Simulation summary

## F interstitial in amorphous In-Ga-Zn-O (In:Ga:Zn = 4:2:3), Fermi level at the conduction band minimum, against ½F2
HSE06 (relaxed in HSE06) results
remark: a learned potential made the glass; not checked against measurements
standard deviation of the defect formation energy across sites (q = -1): 0.49 eV

## V_O filled by two H in amorphous In-Zn-O, In:Zn = 1:3, Fermi level at the conduction band minimum, against ½O2 and ½H2
HSE06 results
remark: a learned potential made the glass; not checked against measurements
standard deviation of the defect formation energy across sites (q = +2): 0.40 eV
standard deviation of the defect formation energy across sites (q = 0): 0.29 eV

## one Cl atom replacing one O atom in a-InGaZnO4 at a reduced density of 5.24 g/cm³, Fermi level at the conduction band minimum, against ½Cl2 and ½O2
HSE06 results
remark: a learned potential made the glass; not checked against measurements
standard deviation of the defect formation energy across sites (q = +1): 0.34 eV

## V_OH defect (one H inside an O vacancy) in a-In-Ga-Zn-O with In:Ga:Zn = 4:1:1, Fermi level at the conduction band minimum, against ½O2 and ½H2
r2SCAN results
remark: a learned potential made the glass; not checked against measurements
standard deviation of the defect formation energy across sites (q = +1): 0.37 eV

## one H sitting in an O vacancy of amorphous Ga-Zn oxide having Ga:Zn = 1:2, Fermi level at the conduction band minimum, against ½O2 and ½H2
HISS results
remark: a learned potential made the glass; not checked against measurements; some of its traps are shallow in r2SCAN, and may ionise in a larger cell
standard deviation of the defect formation energy across sites (q = -1): 0.46 eV

## O at an interstitial site in amorphous In-Ga oxide (In:Ga = 1:1 at. ratio), Fermi level at the conduction band minimum, against ½O2
HSE06 (relaxed in HSE06) results
remark: a learned potential made the glass; not checked against measurements, and a related check on crystals missed
standard deviation of the defect formation energy across sites (q = 0): 0.16 eV
standard deviation of the defect formation energy across sites (q = -1): 0.21 eV
standard deviation of the defect formation energy across sites (q = -2): 0.33 eV

## Cl at an interstitial site in amorphous In-Ga oxide (In:Ga = 1:2 at. ratio), Fermi level at the conduction band minimum, against ½Cl2
HSE06 (relaxed in HSE06) results
remark: a learned potential made the glass; not checked against measurements
standard deviation of the defect formation energy across sites (q = -1): 0.17 eV

## V_OH defect (one H inside an O vacancy) in a-In-Ga-Zn-O with In:Ga:Zn = 5:1:3, Fermi level at the conduction band minimum, against ½O2 and ½H2
r2SCAN results
remark: a learned potential made the glass; not checked against measurements; some of its traps are shallow in r2SCAN, and may ionise in a larger cell
standard deviation of the defect formation energy across sites (q = -1): 0.32 eV

## F on O's site in amorphous In-Ga oxide (In:Ga = 2:1), Fermi level at the conduction band minimum, against ½F2 and ½O2
HISS results
remark: a learned potential made the glass; not checked against measurements; some of its traps are shallow in r2SCAN, and may ionise in a larger cell
standard deviation of the defect formation energy across sites (q = -1): 0.62 eV

## Cl on O's site in amorphous In-Zn oxide (In:Zn = 1:1), Fermi level at the conduction band minimum, against ½Cl2 and ½O2
r2SCAN results
remark: a learned potential made the glass; not checked against measurements; some sites trap no further electrons
standard deviation of the defect formation energy across sites (q = +1): 0.31 eV

## V_O in amorphous In-Ga-Zn-O (In:Ga:Zn = 1:3:2 at. ratio), Fermi level at the conduction band minimum, against ½O2
HISS results
remark: a learned potential made the glass; not checked against measurements
standard deviation of the defect formation energy across sites (q = +2): 0.72 eV
standard deviation of the defect formation energy across sites (q = 0): 0.41 eV

## an O vacancy in amorphous Ga-Zn oxide (Ga:Zn = 1:1), Fermi level at the conduction band minimum, against ½O2
HISS results
remark: a learned potential made the glass; not checked against measurements
standard deviation of the defect formation energy across sites (q = +2): 0.97 eV
standard deviation of the defect formation energy across sites (q = 0): 0.38 eV